{"formula": "TiAl", "sg": "P4/mmm", "case": "free-standing 0.56 nm diameter [100] nanowire, indices of the four-atom cell, 6 atoms per repeat, as Al3Ti3, 300 K, current along the wire", "xc": "PBEsol on rescaled r2SCAN geometries", "remark": "not checked against measurements; functionals differ widely on its moments", "ballistic conductance G_b with E_F shifted by -0.2 eV [G₀]": 2.26, "ballistic conductance G_b with E_F shifted by -0.1 eV [G₀]": 2.31, "ballistic conductance G_b with E_F shifted by +0.1 eV [G₀]": 1.48, "ballistic conductance G_b with E_F shifted by +0.2 eV [G₀]": 1.56}
{"formula": "Pt2Al3", "sg": "P-3m1", "case": "freestanding 0.81-nm-diameter nanowire oriented along the [0001] direction, 17 atoms per unit cell, composition Al10Pt7, T = 300 K, transport along the wire axis", "xc": "PBEsol + non-self-consistent spin-orbit coupling on rescaled r2SCAN geometries", "remark": "not checked against measurements", "ballistic conductance G_b with E_F shifted by -0.2 eV [G₀]": 3.20, "ballistic conductance G_b with E_F shifted by -0.1 eV [G₀]": 3.06, "ballistic conductance G_b with E_F shifted by +0.1 eV [G₀]": 3.97, "ballistic conductance G_b with E_F shifted by +0.2 eV [G₀]": 4.15}
{"formula": "Ta2N", "sg": "P-3m1", "case": "freestanding 0.62-nm-diameter nanowire oriented along the [10-10] direction, 12 atoms per unit cell, composition Ta8N4, T = 300 K, transport along the wire axis", "xc": "r2SCAN", "remark": "not checked against measurements; magnetic here, unlike the bulk, perhaps spuriously; another spin state competes", "ballistic conductance G_b with E_F shifted by -0.2 eV [G₀]": 1.17, "ballistic conductance G_b with E_F shifted by -0.1 eV [G₀]": 1.31, "ballistic conductance G_b with E_F shifted by +0.1 eV [G₀]": 2.33, "ballistic conductance G_b with E_F shifted by +0.2 eV [G₀]": 2.90}
{"formula": "Pd2Al3", "sg": "P-3m1", "case": "free-standing 1.25 nm diameter [0001] nanowire, 40 atoms per repeat, as Al24Pd16, 300 K, current along the wire", "xc": "r2SCAN", "remark": "not checked against measurements", "ballistic conductance G_b with E_F shifted by -0.2 eV [G₀]": 8.67, "ballistic conductance G_b with E_F shifted by -0.1 eV [G₀]": 8.29, "ballistic conductance G_b with E_F shifted by +0.1 eV [G₀]": 8.03, "ballistic conductance G_b with E_F shifted by +0.2 eV [G₀]": 9.43}
{"formula": "Os2Al3", "sg": "I4/mmm", "case": "freestanding 0.63-nm-diameter nanowire oriented along the [100] direction, 7 atoms per unit cell, composition Al4Os3, T = 300 K, transport along the wire axis", "xc": "RPBE on rescaled r2SCAN geometries", "remark": "not checked against measurements; functionals differ widely on its moments; very sensitive to the Fermi level", "ballistic conductance G_b with E_F shifted by -0.2 eV [G₀]": 6.52, "ballistic conductance G_b with E_F shifted by -0.1 eV [G₀]": 4.46, "ballistic conductance G_b with E_F shifted by +0.1 eV [G₀]": 3.67, "ballistic conductance G_b with E_F shifted by +0.2 eV [G₀]": 3.51}